Calculated properties

formula; case; method; remark; result
gaseous TMDSO; name: 1,1,3,3-tetramethyldisiloxane; G0W0@ωB97X-D3(BJ)//ωB97X-D3(BJ); -; "IE of occupied level 7, numbered from the top with degenerate levels merged 14.0 eV; IE of occupied level 8, numbered from the top with degenerate levels merged 14.3 eV; IE of occupied level 9, numbered from the top with degenerate levels merged 14.6 eV; IE of occupied level 10, numbered from the top with degenerate levels merged 15.0 eV; IE of occupied level 11, numbered from the top with degenerate levels merged 16.0 eV; IE of occupied level 12, numbered from the top with degenerate levels merged 18.1 eV"
gaseous Pt(CO)4; name: tetracarbonylplatinum; G0W0@ωB97X-D3(BJ)//ωB97X-D3(BJ); not checked against measurements; IE of occupied level 7, numbered from the top with degenerate levels merged 35.3 eV
gaseous W(NH3); name: amminetungsten; G0W0@ωB97X-D3(BJ)//ωB97X-D3(BJ); not checked against measurements; IE of occupied level 7, numbered from the top with degenerate levels merged 29.6 eV
gaseous Os(OH)4; name: tetrahydroxoosmium; G0W0@ωB97X-D3(BJ)//ωB97X-D3(BJ); "not checked against measurements; a ground state's spin is unsure"; "IE of occupied level 7, numbered from the top with degenerate levels merged 12.2 eV; IE of occupied level 8, numbered from the top with degenerate levels merged 12.8 eV; IE of occupied level 9, numbered from the top with degenerate levels merged 12.9 eV; IE of occupied level 10, numbered from the top with degenerate levels merged 13.2 eV; IE of occupied level 11, numbered from the top with degenerate levels merged 13.7 eV; IE of occupied level 12, numbered from the top with degenerate levels merged 14.1 eV"
gaseous YCl3(py); name: trichloro(pyridine)yttrium; G0W0@ωB97X-D3(BJ)//ωB97X-D3(BJ); not checked against measurements; "IE of occupied level 7, numbered from the top with degenerate levels merged 12.1 eV; IE of occupied level 8, numbered from the top with degenerate levels merged 12.6 eV; IE of occupied level 9, numbered from the top with degenerate levels merged 14.4 eV; IE of occupied level 10, numbered from the top with degenerate levels merged 15.3 eV; IE of occupied level 11, numbered from the top with degenerate levels merged 15.7 eV; IE of occupied level 12, numbered from the top with degenerate levels merged 16.3 eV"
gaseous pyridazine; -; G0W0@ωB97X-D3(BJ)//ωB97X-D3(BJ); -; "IE of occupied level 7, numbered from the top with degenerate levels merged 15.0 eV; IE of occupied level 8, numbered from the top with degenerate levels merged 16.6 eV; IE of occupied level 9, numbered from the top with degenerate levels merged 17.2 eV; IE of occupied level 10, numbered from the top with degenerate levels merged 18.1 eV"
gaseous NbF5(PMe3); name: pentafluoro(trimethylphosphine)niobium; G0W0@ωB97X-D3(BJ)//ωB97X-D3(BJ); not checked against measurements; "IE of occupied level 7, numbered from the top with degenerate levels merged 14.8 eV; IE of occupied level 8, numbered from the top with degenerate levels merged 15.1 eV; IE of occupied level 9, numbered from the top with degenerate levels merged 15.7 eV; IE of occupied level 10, numbered from the top with degenerate levels merged 15.7 eV; IE of occupied level 11, numbered from the top with degenerate levels merged 15.7 eV; IE of occupied level 12, numbered from the top with degenerate levels merged 16.2 eV"
gaseous MnCl(CO); name: carbonylchloromanganese; G0W0@ωB97X-D3(BJ)//ωB97X-D3(BJ); not checked against measurements; "IE of occupied level 7, numbered from the top with degenerate levels merged 11.9 eV; IE of occupied level 8, numbered from the top with degenerate levels merged 12.1 eV; IE of occupied level 9, numbered from the top with degenerate levels merged 12.2 eV; IE of occupied level 10, numbered from the top with degenerate levels merged 12.2 eV; IE of occupied level 11, numbered from the top with degenerate levels merged 12.5 eV; IE of occupied level 12, numbered from the top with degenerate levels merged 15.6 eV"
gaseous Ru(NH3); name: ammineruthenium; G0W0@ωB97X-D3(BJ)//ωB97X-D3(BJ); "not checked against measurements; a ground state's spin is unsure"; "IE of occupied level 7, numbered from the top with degenerate levels merged 17.8 eV; IE of occupied level 8, numbered from the top with degenerate levels merged 29.0 eV"
gaseous Sn(SH)3; name: tris(sulfanyl)tin; G0W0@ωB97X-D3(BJ)//ωB97X-D3(BJ); not checked against measurements; "IE of occupied level 7, numbered from the top with degenerate levels merged 11.5 eV; IE of occupied level 8, numbered from the top with degenerate levels merged 13.3 eV; IE of occupied level 9, numbered from the top with degenerate levels merged 13.6 eV; IE of occupied level 10, numbered from the top with degenerate levels merged 14.2 eV; IE of occupied level 11, numbered from the top with degenerate levels merged 15.7 eV; IE of occupied level 12, numbered from the top with degenerate levels merged 16.0 eV"
gaseous Ni(dmamp); name: (1-dimethylamino-2-methyl-2-propoxo)nickel; G0W0@ωB97X-D3(BJ)//ωB97X-D3(BJ); not checked against measurements; "IE of occupied level 7, numbered from the top with degenerate levels merged 7.9 eV; IE of occupied level 8, numbered from the top with degenerate levels merged 8.1 eV; IE of occupied level 9, numbered from the top with degenerate levels merged 8.4 eV; IE of occupied level 10, numbered from the top with degenerate levels merged 8.7 eV; IE of occupied level 11, numbered from the top with degenerate levels merged 8.8 eV; IE of occupied level 12, numbered from the top with degenerate levels merged 9.0 eV"
gaseous AlH2(NMe3); name: dihydrido(trimethylamine)aluminium; G0W0@ωB97X-D3(BJ)//ωB97X-D3(BJ); not checked against measurements; "IE of occupied level 7, numbered from the top with degenerate levels merged 13.2 eV; IE of occupied level 8, numbered from the top with degenerate levels merged 14.0 eV; IE of occupied level 9, numbered from the top with degenerate levels merged 14.3 eV; IE of occupied level 10, numbered from the top with degenerate levels merged 15.1 eV; IE of occupied level 11, numbered from the top with degenerate levels merged 17.0 eV; IE of occupied level 12, numbered from the top with degenerate levels merged 17.7 eV"
gaseous Si(NMe2)4; name: tetrakis(dimethylamino)silane; G0W0@ωB97X-D3(BJ)//ωB97X-D3(BJ); -; "IE of occupied level 7, numbered from the top with degenerate levels merged 14.8 eV; IE of occupied level 8, numbered from the top with degenerate levels merged 15.0 eV; IE of occupied level 9, numbered from the top with degenerate levels merged 15.4 eV; IE of occupied level 10, numbered from the top with degenerate levels merged 16.1 eV; IE of occupied level 11, numbered from the top with degenerate levels merged 17.3 eV; IE of occupied level 12, numbered from the top with degenerate levels merged 20.0 eV"
gaseous Nb(O)Et3; name: triethyloxoniobium; G0W0@ωB97X-D3(BJ)//ωB97X-D3(BJ); not checked against measurements; "IE of occupied level 7, numbered from the top with degenerate levels merged 13.2 eV; IE of occupied level 8, numbered from the top with degenerate levels merged 14.6 eV; IE of occupied level 9, numbered from the top with degenerate levels merged 14.8 eV; IE of occupied level 10, numbered from the top with degenerate levels merged 15.3 eV; IE of occupied level 11, numbered from the top with degenerate levels merged 15.6 eV; IE of occupied level 12, numbered from the top with degenerate levels merged 20.0 eV"
gaseous Ru(chd); name: (1,3-cyclohexadiene)ruthenium; G0W0@ωB97X-D3(BJ)//ωB97X-D3(BJ); not checked against measurements; "IE of occupied level 7, numbered from the top with degenerate levels merged 12.3 eV; IE of occupied level 8, numbered from the top with degenerate levels merged 13.4 eV; IE of occupied level 9, numbered from the top with degenerate levels merged 14.0 eV; IE of occupied level 10, numbered from the top with degenerate levels merged 15.0 eV; IE of occupied level 11, numbered from the top with degenerate levels merged 16.0 eV; IE of occupied level 12, numbered from the top with degenerate levels merged 16.6 eV"
gaseous ScH2(NH2); name: amidodihydridoscandium; G0W0@ωB97X-D3(BJ)//ωB97X-D3(BJ); not checked against measurements; IE of occupied level 7, numbered from the top with degenerate levels merged 39.3 eV
gaseous ZrCl3(NiPr2); name: trichloro(diisopropylamido)zirconium; G0W0@ωB97X-D3(BJ)//ωB97X-D3(BJ); not checked against measurements; "IE of occupied level 7, numbered from the top with degenerate levels merged 12.6 eV; IE of occupied level 8, numbered from the top with degenerate levels merged 12.7 eV; IE of occupied level 9, numbered from the top with degenerate levels merged 13.1 eV; IE of occupied level 10, numbered from the top with degenerate levels merged 13.2 eV; IE of occupied level 11, numbered from the top with degenerate levels merged 13.8 eV; IE of occupied level 12, numbered from the top with degenerate levels merged 14.1 eV"
gaseous TaCl5(thf); name: pentachloro(tetrahydrofuran)tantalum; G0W0@ωB97X-D3(BJ)//ωB97X-D3(BJ); not checked against measurements; "IE of occupied level 7, numbered from the top with degenerate levels merged 13.0 eV; IE of occupied level 8, numbered from the top with degenerate levels merged 13.1 eV; IE of occupied level 9, numbered from the top with degenerate levels merged 13.2 eV; IE of occupied level 10, numbered from the top with degenerate levels merged 13.5 eV; IE of occupied level 11, numbered from the top with degenerate levels merged 13.8 eV; IE of occupied level 12, numbered from the top with degenerate levels merged 13.8 eV"
gaseous MoCpF; name: (cyclopentadienyl)fluoromolybdenum; G0W0@ωB97X-D3(BJ)//ωB97X-D3(BJ); not checked against measurements; "IE of occupied level 7, numbered from the top with degenerate levels merged 13.5 eV; IE of occupied level 8, numbered from the top with degenerate levels merged 13.6 eV; IE of occupied level 9, numbered from the top with degenerate levels merged 13.6 eV; IE of occupied level 10, numbered from the top with degenerate levels merged 13.8 eV; IE of occupied level 11, numbered from the top with degenerate levels merged 14.5 eV; IE of occupied level 12, numbered from the top with degenerate levels merged 14.5 eV"